Simulation summary

reaction WO(Cp)* → W(Cp)* + O* on W(110) by harmonic transition-state theory on r²SCAN+rVV10//rev-vdW-DF2 (remark: the same calculation in rev-vdW-DF2 missed its lab check on barriers; the barrier may be too low, as DFT didn't follow the whole path) → 200 °C forward rate constant, log10(k/s⁻¹) 4.6, 300 °C forward rate constant, log10(k/s⁻¹) 6.1, 400 °C forward rate constant, log10(k/s⁻¹) 7.2, common logarithm of the rate constant of the back reaction in s⁻¹ per site, at 300 °C and unit coverages 3.5
amorphous Si3N4 with 4.3 NH2 and 4.3 NH per nm², reaction Ru(PhEt)(Et-chd) → Ru(PhEt)* + Et-chd (Ru(PhEt)(Et-chd) = (1-ethyl-1,4-cyclohexadiene)(ethylbenzene)ruthenium) at a full inhibitor layer of acetic acid (bound by AcOH + NH2* → C2H3O2* + NH3; 4.3 per nm²), 1.16 nm² cell, gas at 10 Pa by transition-state theory on HSE06-D3(BJ)//r²SCAN+rVV10 (remark: not checked against measurements; crowded by its periodic images; from a constrained structure, not a true saddle; its edge-sharing tetrahedra may be unusually reactive; one patch of a glass that a learned potential made; the products lie above the transition state; the slab has a lower form; with estimated vibrations) → common logarithm of the forward reaction rate coefficient (per second, from the adsorbed state) at 250 °C -10.2
monoclinic (P21/c) ZrO2 with Se on 1.56% of the anion sites, fully relaxed Zr32O63Se supercell by r²SCAN+rVV10 → mean static dielectric constant at fixed strain 20.8, smallest principal component of the clamped static dielectric tensor 17.0, middle principal static relative permittivity at fixed strain 21.7, largest principal static dielectric constant at fixed strain 23.8
low-density a-InGaZnO4 model with ρ = 5.24 g·cm⁻³, O atom (bonded to 2 In and 1 Ga at 1.83 to 2.21 Å), no defects, quench #7 by LAK on r²SCAN geometries (remark: such values missed their lab check; a learned potential made the glass) → oxygen-17 quadrupolar coupling C_Q 5.13 MHz
the gas-phase reaction PFCl2 → PCl2 + F by PBE0-D3(BJ) → reaction enthalpy for bond cleavage at 298 K 468.7 kJ/mol, ΔS_rxn at 298 K and 1 bar 137 J/(mol K)
initially bare NiSi(010) surface (Pnma, shortest axis b) at an adsorbed Br coverage of 10.6 nm⁻², reaction 1/2 Br2(g) → Br(surface), surface unit cell of 1.13 nm² by rev-vdW-DF2//r²SCAN+rVV10 (remark: not checked against measurements; a rebuilt layer, which a real surface needn't reach; the starting surface has a lower form) → mean reaction energy between zero coverage and this coverage -1.45 eV, mean reaction energy between 7.1 nm⁻² and this coverage -0.99 eV
bcc Mo symmetric tilt Σ9 (114)/[1-10] GB with Pt solute, 1 solute atom per 0.84 nm² by GGA-PBEsol (remark: only its sign in r2SCAN was checked against measurements) → Rice-Wang strengthening energy per solute atom (positive = strengthening, negative = embrittling), solute left at its as-cleaved site -0.31 eV
TiSi2 (Fddd), V_Ti-V_Si divacancy, lattice parameters ordered a < b < c by r²SCAN + transition-state theory with r²SCAN vibrations (remark: this method missed its lab check on diffusion in compounds; a lower path may exist) → log10 Dd ∥ c (defect diffusivity in cm²/s, T = 300 °C) -16.0
monoclinic ZrO2 (P21/c), Si on Zr's site, net spin 1 μB at charge -1 and 0 μB at charge -2 by HSE06 + one-dimensional multiphonon theory (remark: such values missed their lab check badly, and real capture can be far faster) → electron trapping cross-section at 300 K, direct multiphonon mechanism, trap charge -1 before capture 7.1e-17 cm², electron trapping cross-section at 150 K, direct multiphonon mechanism, trap charge -1 before capture 1.3e-17 cm², electron trapping cross-section at 450 K, direct multiphonon mechanism, trap charge -1 before capture 1.8e-16 cm², direct multiphonon electron capture coefficient at 300 K for the defect in charge state -1 4.8e-10 cm³/s, Ea of the electron capture cross section around 300 K, defect initially in charge state -1 0.06 eV
[Ca(NH3)(OH)(H2O)4]⁺ cation in water, octahedral, spin multiplicity 1 by B3LYP-D4/C-PCM with no outer waters → r(Ca–NH₃) 2.514 Å, Ca–OH distance 2.162 Å, shortest bond distance between calcium and an aqua ligand 2.398 Å, longest Ca–OH2 bond length 2.430 Å
HF-mediated Si–Ge bond scission in the SiGe model cluster SiH2(GeH3)-GeH3 in water, 3 added explicit waters, c(etchant) = 1 mol/L, associative path instead of the lowest path located by PBE0-D3(BJ)/SMD//B3LYP-D4 (remark: this method missed its lab check; ωB97M-V's barriers for Ge and SiGe are far above those from measured etch rates) → Gibbs free energy barrier at 25 °C (largest rise from the reactants or any preceding minimum) 101.7 kJ/mol
gas-phase oxidative addition Ir(EtCp) + H2O → IrH(EtCp)(OH) by PW6B95-D3(BJ)//ωB97X-D3(BJ) (remark: the same calculation in ωB97M-V missed its lab check on activation energies; strong spin-orbit coupling is left out) → enthalpy barrier at 298 K with respect to the free reactants on the singlet potential energy surface -60.7 kJ/mol
pair of neutral Na and Lu atoms in vacuum, lowest-energy state found, separate α and β spatial orbitals by scalar-relativistic r²SCAN → ⟨S²⟩ value at R = 0.25 Å 0.00, ⟨S²⟩ value at R = 0.3 Å 0.00, ⟨S²⟩ value at R = 0.35 Å 0.00, ⟨S²⟩ value at R = 0.4 Å 0.00, ⟨S²⟩ value at R = 0.45 Å 0.00, ⟨S²⟩ value at R = 0.5 Å 0.00
nitrided-SiO2/Si(001), Si dangling bond (backed by three Si, a model of the Pb1 centre) with added F near the interface, at a depth of 0.6 Å in the Si from interface 2 by r²SCAN (remark: one site in one model; the site was built around H, so may be tight; a lower structure may be missing; not checked against measurements) → Eb (positive if bound) vs. F_i at a depth of 8.7 Å in Si, at EF = Ev(Si) 2.73 eV, energy required to move the bound F to an interstitial site 8.7 Å into the Si when the Fermi level lies at mid-gap of Si 3.11 eV, binding energy relative to interstitial F at a depth of 8.7 Å in the Si (positive if bound) with the Fermi level at the Si conduction band minimum 2.99 eV
single Au atom on suspended pristine single-layer 1H-MoS2, 6% biaxial tension applied by r²SCAN+rVV10 (remark: not checked against measurements) → trans-sheet penetration energy barrier measured from the as-landed position 1.58 eV
gaseous carbon monoxide (CO), C atom (bonded to O), free molecule by HSE06 ΔSCF on r²SCAN+rVV10 geometries → C 1s BE (vs. E_vac, one-point calibration to experiment) 296.51 eV, C 1s binding energy shift relative to C bonded to 4 H in gas-phase CH4 5.67 eV
alpha-AlF3, point defect B_Al by HSE → emission FWHM at 300 K for electron capture in charge state +1 1.04 eV
c-BN, point defect F_N, defect charge of +2 by HSE06 (partly with r²SCAN force constants) + T-matrix (remark: not checked against measurements; the defect's scattering is probably a little low; a weak resonance can come from the cell's size) → resonance frequency for phonon scattering 5.9 THz
interstitial-type H defect near the boundary of non-crystalline HfO2 on non-crystalline InGa3Zn2O8, 1.2 Å inside a-InGa3Zn2O8 from interface 2, coordinated by 1 O (q = +1) or 2 Zn (q = -1), EF = EV of a-InGa3Zn2O8, H2 molecule reference by r²SCAN (remark: one site in one model; not converged with the cell's size; not checked against measurements) → ΔEf, charge state -1 2.79 eV
IrAl (Pm-3m), randomly distributed Al_Ir substitutional defects, 6% of Ir sites, equivalent to 2.8 per 100 total lattice sites by GGA-PBEsol → rms displacement u_rms of atoms from their lattice sites 0.04 Å, largest principal strain against the perfect crystal at equal volume (in any cell, uncertain by up to 2 points) 0.3 %
pristine TiN(100), surface Ti atom (bonded to 5 N, and to O of the adsorbate; 0.1 Å below the adsorbate-free surface's top heavy atom; one of 4 alike) beside intact adsorbed W(CO)6, surface coverage 0.86 nm⁻² by PBEsol ΔSCF on r²SCAN+rVV10 geometries (remark: its lab check passed, but had no case like this) → titanium 2p3/2 core-electron binding energy shift (ΔCEBE) from the same level in the substrate 0.17 eV
CO/Pt(111) by optB88-vdW//rev-vdW-DF2 (remark: the same calculation in rev-vdW-DF2 missed its lab check on binding energies) → adsorption free energy in the harmonic approximation at 200 °C and 10 Pa -0.64 eV, adsorption free energy in the harmonic approximation at 300 °C and 10 Pa -0.40 eV, adsorption free energy in the harmonic approximation at 400 °C and 10 Pa -0.16 eV
ring-C6 adsorbed on Si-terminated CoSi2(111), ring-C6: a ring of bare carbon atoms by optB88-vdW//rev-vdW-DF2 (remark: the same calculation in rev-vdW-DF2 missed its lab check) → formation energy referenced to gas-phase CH4 and H2 13.33 eV
monoclinic Ga2O3, point defect v_Ga, Ga sublattice position coordinated by 4 O atoms, mean separation 1.84 Å, total spin magnetization 1 μB (charge state 0), 2 μB (charge state -1), metastable state of the 0 defect by r²SCAN (remark: one charge is never the lowest (negative U); may be a broken-symmetry spin state; from an extrapolated curve; such values missed their lab check) → lattice relaxation energy in charge state 0, starting from the relaxed structure of charge state -1 0.72 eV, Huang–Rhys factor S for relaxation in charge state 0 from the geometry of charge state -1 18
a-InGaZnO (In:Ga:Zn = 2:1:1), O atom (neighbours Ga at 2.03 Å (which has 5 O), In at 2.03 Å (4 O), In at 2.14 Å (5 O), In at 2.39 Å (7 O); 2.75 Å from the defect) at an O vacancy (charge +2; the missing O was bonded to 3 In and 1 Zn; nearest metals In at 2.4 Å, Zn at 2.5 Å, In at 2.6 Å, In at 2.6 Å and In at 3.4 Å), broadened by 1 eV, energy scale aligned to the experimental peak of ZnO by r²SCAN with a full core hole (remark: not checked against measurements; a learned potential made the glass) → absolute height of the 1st of 3 peaks in the oxygen K-edge absorption spectrum 0.76 Mb, O K-edge absorption cross section at the 2nd of 3 peaks 0.75 Mb, O K-edge absorption cross section at the 3rd of 3 peaks 0.79 Mb
rutile TiO2 with 2 Al_Ti and 1 V_O per 8-f.u. cell, lowest arrangement found, (110) film strained 50% of the way to the lattice of RuO2, space group Cm, the ideal rutile cell's axes a ≤ b, single domain at 0 K and fixed strain by DFT-LDA (remark: the same calculation in r2SCAN+rVV10 missed its lab check; undoped rutile TiO2 comes out much too soft) → lowest principal static dielectric constant 30.5, median eigenvalue of the static permittivity tensor εs 33.1, static dielectric constant εs (largest principal component) 93.4
HCHO adsorbed at the Si-terminated (011) face of MnP-structured RhSi, with axes b < a < c by r²SCAN+rVV10//rev-vdW-DF2 (remark: the same calculation in rev-vdW-DF2 missed its lab check on binding energies) → adsorption free energy in the harmonic approximation at 200 °C and 10 Pa -0.54 eV, adsorption free energy in the harmonic approximation at 300 °C and 10 Pa -0.28 eV, adsorption free energy in the harmonic approximation at 400 °C and 10 Pa -0.02 eV
TlCu2Se2 (I4/mmm), r2SCAN structure by LAK → G/A (ballistic) across (001) 0.150 ×10¹⁵ S/m², G/A (ballistic) across (100) 0.387 ×10¹⁵ S/m², G/A (ballistic) across (110) 0.381 ×10¹⁵ S/m², G/A (ballistic) across (101) 0.376 ×10¹⁵ S/m², G/A (ballistic) across (111) 0.377 ×10¹⁵ S/m²
diamond-cubic Ge (Fd-3m), H on Ge's site, charge -3, H relaxed off the site, like an interstitial beside a vacancy by r²SCAN (remark: rough, as its electronic state depends on the k-points) → H off-centering distance d_off 1.02 Å
SiO2/relaxed Si0.5Ge0.5(001), model's 4 Si atoms bonded to two O, one Ge and one Si in the Si0.5Ge0.5 in a stack by PBEsol on HSE06 geometries (remark: atoms' shifts narrowly missed their lab check; one small model of the interface; the alloy is an ordered stand-in; the frozen core made Si's shifts 12% too large in test molecules) → mean initial-state ΔBE(Si 2p) relative to the Si0.5Ge0.5 interior average 0.73 eV, minimum Si 2p binding-energy shift in the initial-state approximation, referenced to the mean line inside the Si0.5Ge0.5 0.55 eV, highest initial-state Si 2p core-level shift with respect to the mean in the Si0.5Ge0.5 interior 1.10 eV
amorphous indium zinc oxide with an atomic In:Zn ratio of 1:2, O atom (bonded to 3 In and 1 Zn; 3.84 Å from the defect) at interstitial H (charge +1; as a hydroxyl; nearest metals Zn at 2.5 Å, Zn at 2.6 Å, In at 2.6 Å, In at 2.6 Å and Zn at 2.8 Å) by r²SCAN (remark: not checked against measurements; a learned potential made the glass; without the cell's charged background, about 0.2 eV higher per unit of positive charge; with the core hole its sign may differ) → initial-state O 1s binding energy relative to the average for oxygen in the defect-free film 0.01 eV, initial-state O 1s core-level binding energy shift relative to the same atom in the defect-free structure 0.10 eV
BaRh3Pb6 (Cmcm), relaxed using the r2SCAN functional, c the shortest axis and b the longest by LAK + Boltzmann transport with a constant mean free path (remark: the same calculation in r2SCAN missed its lab check; the mean Hall coefficient's sign depends on the scattering that is assumed; so anisotropic that a polycrystal's value can lie far from the mean) → ordinary RH at 295 K (H ∥ a, low-field limit, negative if electron-like) -1.10 ×10⁻¹⁰ m³/C, weak-field ordinary Hall coefficient at 295 K with the magnetic field along the b axis 2.75 ×10⁻¹⁰ m³/C, ordinary Hall coefficient R0 in the low-field limit (T = 295 K, H ∥ c, negative for electrons) -5.81 ×10⁻¹⁰ m³/C, ordinary Hall coefficient R0 in the weak-field limit at 295 K, averaged over directions (negative for electron-like carriers) -1.39 ×10⁻¹⁰ m³/C